Calculated properties

HSE06 hybrid DFT predicts that orthorhombic NbTe5 (space group Cmcm) has a theoretical energy gap of 0.00 eV.